crystal  case  functional  remark  result
amorphous GaZnO_x (Ga/Zn = 2/1)  O atom (bonded to 3 Ga; 3.62 Å from the defect) at an O vacancy holding one H (charge -1; as H on metal; the missing O was bonded to 2 Ga and 2 Zn; nearest metals Ga at 1.1 Å, Ga at 1.7 Å, Zn at 2.5 Å, Ga at 3.2 Å and Zn at 3.4 Å)  r²SCAN  not checked against measurements; a learned potential made the glass; metals trap two of the electrons, and in HSE06 such forms are almost never as stable as charge +1; includes a lasting rearrangement of the glass; without the cell's charged background, about 0.2 eV higher per unit of positive charge; with the core hole its sign may differ  initial-state chemical shift of the O 1s binding energy from its mean in the defect-free film 0.34 eV; initial-state contribution to the O 1s binding energy shift, referenced to the same atom with no defect present -0.07 eV
Ga2O3 in the amorphous state  O atom (bonded to 3 Ga; 3.75 Å from the defect) at an O vacancy holding two H (charge 0; as two H on metals; the missing O was bonded to 3 Ga; nearest metals Ga at 1.6 Å, Ga at 1.8 Å, Ga at 2.7 Å, Ga at 2.8 Å and Ga at 3.4 Å)  r²SCAN  not checked against measurements; a learned potential made the glass; with the core hole its sign may differ  initial-state chemical shift of the O 1s binding energy from its mean in the defect-free film 0.04 eV; initial-state contribution to the O 1s binding energy shift, referenced to the same atom with no defect present -0.16 eV
InGaZnO4 in the amorphous state  O atom (bonded to 2 In and 1 Ga; 3.02 Å from the defect) at interstitial H (charge -1; as a hydroxyl; nearest metals Ga at 2.4 Å, In at 2.6 Å, Ga at 2.7 Å, Zn at 2.8 Å and In at 3.3 Å)  r²SCAN  not checked against measurements; a learned potential made the glass; it may ionize in a larger cell; metals trap two of the electrons, and in HSE06 such forms are almost never as stable as charge +1; without the cell's charged background, about 0.2 eV higher per unit of positive charge; with the core hole its sign may differ  initial-state chemical shift of the O 1s binding energy from its mean in the defect-free film -0.32 eV; initial-state contribution to the O 1s binding energy shift, referenced to the same atom with no defect present 0.02 eV
amorphous In-Zn oxide (In:Zn = 1:2)  O atom (bonded to 4 In; 3.14 Å from the defect) at an O vacancy holding one H (charge +1; as H on metal; the missing O was bonded to 3 In and 1 Zn; nearest metals Zn at 2.1 Å, In at 2.1 Å, In at 2.6 Å, In at 3.1 Å and In at 3.2 Å)  r²SCAN  not checked against measurements; a learned potential made the glass; without the cell's charged background, about 0.2 eV higher per unit of positive charge; with the core hole its sign may differ  initial-state chemical shift of the O 1s binding energy from its mean in the defect-free film -0.23 eV; initial-state contribution to the O 1s binding energy shift, referenced to the same atom with no defect present 0.22 eV
amorphous multicomponent oxide with In, Ga and Zn cations in a mole ratio of 2:1:1  O atom (bonded to 3 In and 1 Zn; 3.55 Å from the defect) at interstitial H (charge -1; as H on metal; nearest metals In at 1.8 Å, Ga at 2.6 Å, Zn at 2.7 Å, Zn at 2.7 Å and In at 2.7 Å)  r²SCAN  not checked against measurements; a learned potential made the glass; usually not the lowest form at this charge; includes a lasting rearrangement of the glass; without the cell's charged background, about 0.2 eV higher per unit of positive charge; with the core hole its sign may differ  initial-state chemical shift of the O 1s binding energy from its mean in the defect-free film -0.02 eV; initial-state contribution to the O 1s binding energy shift, referenced to the same atom with no defect present -0.12 eV
amorphous InGaO_x (In/Ga = 2/1)  O atom (bonded to 2 In and 1 Ga; 2.92 Å from the defect) at an O vacancy (charge 0; the missing O was bonded to 2 In and 1 Ga; nearest metals In at 1.7 Å, In at 1.7 Å, Ga at 2.6 Å, Ga at 3.1 Å and Ga at 3.3 Å)  r²SCAN  not checked against measurements; a learned potential made the glass; it may ionize in a larger cell; with the core hole its sign may differ  initial-state chemical shift of the O 1s binding energy from its mean in the defect-free film -0.39 eV; initial-state contribution to the O 1s binding energy shift, referenced to the same atom with no defect present -0.03 eV
amorphous In-Ga-Zn oxide (In:Ga:Zn = 1:1:2)  O atom (bonded to 1 Ga and 2 Zn; 3.71 Å from the defect) at an O vacancy holding one H (charge -1; as H on metal; the missing O was bonded to 2 In and 2 Zn; nearest metals In at 1.7 Å, Zn at 1.9 Å, Zn at 2.0 Å, Zn at 2.6 Å and Zn at 3.3 Å)  r²SCAN  not checked against measurements; a learned potential made the glass; it may ionize in a larger cell; metals trap two of the electrons, and in HSE06 such forms are almost never as stable as charge +1; includes a lasting rearrangement of the glass; without the cell's charged background, about 0.2 eV higher per unit of positive charge; with the core hole its sign may differ  initial-state chemical shift of the O 1s binding energy from its mean in the defect-free film -0.61 eV; initial-state contribution to the O 1s binding energy shift, referenced to the same atom with no defect present 0.05 eV
amorphous In-Ga-Zn oxide (In:Ga:Zn = 3:1:2)  O atom (bonded to 2 In and 1 Ga; 1.82 Å from the defect) at interstitial H (charge -1; as a hydroxyl; nearest metals In at 2.4 Å, In at 2.5 Å, Ga at 2.6 Å, Zn at 2.7 Å and Zn at 2.8 Å)  r²SCAN  not checked against measurements; a learned potential made the glass; metals trap two of the electrons, and in HSE06 such forms are almost never as stable as charge +1; without the cell's charged background, about 0.2 eV higher per unit of positive charge; with the core hole its sign may differ  initial-state chemical shift of the O 1s binding energy from its mean in the defect-free film 0.09 eV; initial-state contribution to the O 1s binding energy shift, referenced to the same atom with no defect present -0.35 eV
amorphous InZnO_x (In/Zn = 1/3)  O atom (bonded to 3 In and 1 Zn; 3.70 Å from the defect) at an O vacancy (charge +2; the missing O was bonded to 1 In and 3 Zn; nearest metals Zn at 2.0 Å, Zn at 2.3 Å, In at 2.6 Å, Zn at 2.7 Å and Zn at 3.3 Å)  r²SCAN  not checked against measurements; a learned potential made the glass; without the cell's charged background, about 0.2 eV higher per unit of positive charge; with the core hole its sign may differ  initial-state chemical shift of the O 1s binding energy from its mean in the defect-free film 0.14 eV; initial-state contribution to the O 1s binding energy shift, referenced to the same atom with no defect present 0.12 eV
amorphous multicomponent oxide with In, Ga and Zn cations in a mole ratio of 4:1:1  O atom (bonded to 2 In and 2 Ga; 3.16 Å from the defect) at an O vacancy (charge +2; the missing O was bonded to 2 In and 2 Ga; nearest metals Ga at 2.2 Å, In at 2.3 Å, In at 2.5 Å, Ga at 2.8 Å and Zn at 3.3 Å)  r²SCAN  not checked against measurements; a learned potential made the glass; includes a lasting rearrangement of the glass; without the cell's charged background, about 0.2 eV higher per unit of positive charge; with the core hole its sign may differ  initial-state chemical shift of the O 1s binding energy from its mean in the defect-free film 0.52 eV; initial-state contribution to the O 1s binding energy shift, referenced to the same atom with no defect present 0.12 eV
amorphous InZnO_x (In/Zn = 1/5)  O atom (bonded to 4 Zn; 3.87 Å from the defect) at interstitial H (charge +1; as a hydroxyl; nearest metals Zn at 2.4 Å, Zn at 2.4 Å, Zn at 2.4 Å, Zn at 2.5 Å and Zn at 2.5 Å)  r²SCAN  not checked against measurements; a learned potential made the glass; without the cell's charged background, about 0.2 eV higher per unit of positive charge; with the core hole its sign may differ  initial-state chemical shift of the O 1s binding energy from its mean in the defect-free film -0.09 eV; initial-state contribution to the O 1s binding energy shift, referenced to the same atom with no defect present 0.11 eV
amorphous multicomponent oxide with In, Ga and Zn cations in a mole ratio of 1:2:1  O atom (bonded to 1 In and 2 Ga; 3.91 Å from the defect) at an O vacancy holding two H (charge +2; as one H on metal and a hydroxyl; the missing O was bonded to 1 Ga and 3 Zn; nearest metals Zn at 1.8 Å, Zn at 1.9 Å, Zn at 2.1 Å, Ga at 2.4 Å and In at 3.4 Å)  r²SCAN  not checked against measurements; a learned potential made the glass; without the cell's charged background, about 0.2 eV higher per unit of positive charge; with the core hole its sign may differ  initial-state chemical shift of the O 1s binding energy from its mean in the defect-free film 0.16 eV; initial-state contribution to the O 1s binding energy shift, referenced to the same atom with no defect present 0.36 eV
amorphous multicomponent oxide with In, Ga and Zn cations in a mole ratio of 4:2:3  O atom (bonded to 2 In and 2 Zn; 3.26 Å from the defect) at an O vacancy holding one H (charge +1; as H on metal; the missing O was bonded to 2 In and 2 Zn; nearest metals In at 2.0 Å, Zn at 2.2 Å, In at 2.3 Å, Zn at 2.6 Å and In at 3.4 Å)  r²SCAN  not checked against measurements; a learned potential made the glass; without the cell's charged background, about 0.2 eV higher per unit of positive charge; with the core hole its sign may differ  initial-state chemical shift of the O 1s binding energy from its mean in the defect-free film 0.07 eV; initial-state contribution to the O 1s binding energy shift, referenced to the same atom with no defect present 0.13 eV
amorphous InGaO_x (In/Ga = 1/5)  O atom (bonded to 4 Ga; to 3 Ga without the defect; 3.11 Å from the defect) at an O vacancy holding one H (charge -1; as H on metal; the missing O was bonded to 3 Ga; nearest metals Ga at 2.1 Å, Ga at 2.2 Å, Ga at 2.3 Å, Ga at 3.1 Å and Ga at 3.7 Å)  r²SCAN  not checked against measurements; a learned potential made the glass; metals trap two of the electrons, and in HSE06 such forms are almost never as stable as charge +1; includes a lasting rearrangement of the glass; without the cell's charged background, about 0.2 eV higher per unit of positive charge; with the core hole its sign may differ  initial-state chemical shift of the O 1s binding energy from its mean in the defect-free film -0.33 eV; initial-state contribution to the O 1s binding energy shift, referenced to the same atom with no defect present -0.04 eV
amorphous multicomponent oxide with In, Ga and Zn cations in a mole ratio of 5:1:6  O vacancy (charge +2)  r²SCAN  not checked against measurements; a learned potential made the glass; without the cell's charged background, about 0.2 eV higher per unit of positive charge; with the core hole its sign may differ; some sites aren't minima in HSE06; some sites include a lasting rearrangement of the glass  average over 16 defect sites of the mean initial-state O 1s core-level binding-energy shift of O atoms within 4 Å of the defect, relative to the same atoms without the defect 0.15 eV; defect-induced change in the average initial-state 1s binding energy of the same oxygen atoms within 4 Å of the defect (minimum across 16 sites) -0.19 eV; defect-induced change in the average initial-state 1s binding energy of the same oxygen atoms within 4 Å of the defect (maximum across 16 sites) 0.40 eV
amorphous In-Ga oxide (In:Ga = 1:2)  O atom (bonded to 1 In and 2 Ga; 3.22 Å from the defect) at interstitial H (charge +1; as a hydroxyl; nearest metals Ga at 2.4 Å, Ga at 2.5 Å, In at 2.6 Å, In at 2.9 Å and In at 3.1 Å)  r²SCAN  not checked against measurements; a learned potential made the glass; without the cell's charged background, about 0.2 eV higher per unit of positive charge; with the core hole its sign may differ  initial-state chemical shift of the O 1s binding energy from its mean in the defect-free film -0.18 eV; initial-state contribution to the O 1s binding energy shift, referenced to the same atom with no defect present -0.17 eV